First-principles data

With r2SCAN, we obtain for the (011) surface of LiB3N (P21/c) (remark: perhaps lowered by a distortion) a surface energy σ of 1.7 J/m2.
With r2SCAN, we obtain for MgCoCrO4 (P4122) a maximum magnetic moment on an individual atom of 2.39 μB, a μ<sub>0M</sub> of 0.00 T and an E(lowest non-FM order) − E(FM) of -22 meV per magnetic atom.
With r2SCAN, we obtain for orthorhombic Mn<sub>3</sub>N (Pmma) a calculated electronic band gap of 0.0 eV.
Calculations on HgCdSeS (R3m) with the study of doping limits (r²SCAN+rVV10, against HSE06's band edges) yield an n-type Fermi-level pinning position below the conduction band edge of -0.60 eV, a p-type dopability limit above the valence band edge of -0.29 eV and a higher of the two doping limits, each measured into the gap from its band edge of -0.29 eV.
With r2SCAN, we obtain for the orthorhombic Bi<sub>2</sub>WO<sub>6</sub> (012) surface (P2<sub>1</sub>2<sub>1</sub>2<sub>1</sub>) a surface energy σ of 0.4 J/m2.
With r2SCAN, we obtain for monoclinic Mo<sub>2</sub>Pt (P2<sub>1</sub>/m) a net magnetic moment μ of 0.0 Bohr magnetons per atom.
With r²SCAN+D4, we obtain for V2O5·H2O (P1) a formation energy per atom of -2.0 eV/atom.
With HSEsol, we obtain for trigonal Ca<sub>36</sub>IrN<sub>11</sub>Te<sub>18</sub> (P321) a calculated electronic band gap of 2.4 eV.
With r2SCAN, we obtain for CaCdHfS4 (P4122) a bulk modulus K of 68 GPa.
With HSE06, we obtain for rhombohedral CaMn(BO<sub>3</sub>)<sub>2</sub> (R-3) a calculated electronic band gap of 3.9 eV.
With r²SCAN+rVV10, we obtain for a neutral silver vacancy defect in cubic Ba<sub>2</sub>AgBi (Fm-3m) (remark: unsure) a change in total supercell magnetisation on introducing a vacancy of 0.00 μB.
With r²SCAN+rVV10, we obtain for tetragonal ZnBeGe<sub>2</sub>N<sub>4</sub> (I-4) a volume of 10 Å³/atom.
With PBEsol, we obtain for the hexagonal Zr<sub>3</sub>Ir<sub>3</sub>GaSi<sub>2</sub> (11-20) surface (P-62m) a surface energy σ of 2.4 J/m2.
Calculations on orthorhombic Hf<sub>4</sub>TlC<sub>2</sub>Bi<sub>3</sub> (Amm2) with r2SCAN yield a mass density of 11.80 g/cc, an energy relative to competing phases of 76 meV per atom, a cohesive energy of the solid of 5.50 eV/atom and an electronic DOS g(E<sub>F</sub>) of 0.38 per eV per atom.
With r²SCAN+U, we obtain for orthorhombic Sr<sub>2</sub>FeCrO<sub>5</sub> (Pmc2<sub>1</sub>) a shear elastic modulus of 70 GPa and an E of 178 GPa.
Calculations on monoclinic ordered Ba<sub>4</sub>Ga<sub>2</sub>Hf<sub>0.5</sub>Ti<sub>0.5</sub>TeO<sub>12</sub> (C2/m) with r2SCAN yield a mass density of 7.00 g/cc, an energy relative to competing phases of 28 meV per atom and a cohesive energy of the solid of 5.41 eV/atom.
With the study of doping limits (r²SCAN, against HSE06's band edges), we obtain for orthorhombic NaGe<sub>2</sub>SiP<sub>3</sub> (Pmc2<sub>1</sub>) a p-type dopability limit above the valence band edge of 0.65 eV, an n-type Fermi-level pinning position below the conduction band edge of 0.16 eV and a doping limit (lesser of n-type and p-type) of 0.16 eV.
With PBEsol, we obtain for hexagonal Sc<sub>5</sub>Ir<sub>3</sub> (P6<sub>3</sub>/mcm) a mass density of 8.97 g/cc, an energy relative to competing phases of 36 meV per atom and an electronic DOS g(E<sub>F</sub>) of 0.78 per eV per atom.
With a learned potential, on slabs that it relaxed and DFT didn't, we obtain for SrCaY2Co2Ru2Si4 (P2221) an average surface energy of the equilibrium crystal shape from slabs relaxed with a machine-learned potential rather than DFT of 0.91 J/m2, an area fraction of the dominant facet family in the Wulff shape (MLIP-relaxed slabs, no DFT relaxation) of 61 %, a Wulff shape flatness (MLIP-relaxed slabs, no DFT relaxation) of 3.31, a Wulff shape elongation (MLIP-relaxed slabs, no DFT relaxation) of 1.01 and an ECS sphericity from MLFF-relaxed slabs without DFT relaxation of 0.73.
With r²SCAN+rVV10, we obtain for interstitial Cu in Hg8GaGe2AsTe16 (P-4) a binding energy E<sub>b</sub> of one inserted Cu atom of 0.14 eV, a relaxation volume of one Cu interstitial of 23.3 Å^3 and a total magnetic moment of the cell with one extra Cu atom relative to the pristine cell of 0.00 μB.
Calculations on the monoclinic LiRh<sub>2</sub>O<sub>4</sub> (001) surface (P2/m) with r2SCAN yield a work function Φ of 4.1 eV.
Calculations on the cubic La<sub>3</sub>ThN<sub>4</sub> (100) surface (Pm-3m) with r2SCAN yield a r2SCAN-calculated energy of nondissociative adsorption of NH<sub>3</sub> of -0.68 eV.
With r2SCAN, we obtain for tetragonal AlTiN<sub>2</sub> (P4/mmm) a volume of 9 Å³/atom.
With r2SCAN, we obtain for ScCoSi (P4/nmm) (remark: the magnetic order is undecided) a net magnetic moment μ of 0.0 Bohr magnetons per atom.
With r2SCAN, we obtain for the (10-2) surface of Li2Te2O5 (P21) a surface energy σ of 0.2 J/m2.
Calculations on the cubic TaFeSn (110) surface (F-43m) with r2SCAN yield a work function Φ of 4.5 eV.
Calculations on monoclinic Ra<sub>5</sub>PS<sub>3</sub> (Cm) with r²SCAN+rVV10 yield a formation energy per atom of -1.8 eV/atom.
Calculations on Ag2MoO4 (Fd-3m) with HSEsol yield a formation energy per atom of -1.2 eV/atom. In the lab, it shows a formation enthalpy of -206.6 kcal/mol, or -1.28 eV/atom (298 K).
With r2SCAN, we obtain for rhombohedral B<sub>8</sub>O (R3m) a bulk modulus K of 217 GPa.
Calculations on orthorhombic CsVO<sub>3</sub> (Pbcm) with evGW0 from r²SCAN yield a minimum vertical QP gap in eigenvalue-only self-consistent GW with fixed W (evGW0) of 6.30 eV.
Calculations on orthorhombic CsAgCdS<sub>2</sub> (Cccm) with r²SCAN+rVV10 yield a shear elastic modulus of 12 GPa and an E of 30 GPa.
With r2SCAN, we obtain for tetragonal PaPt<sub>5</sub>Al (P4/mmm) a volume of 17 Å³/atom.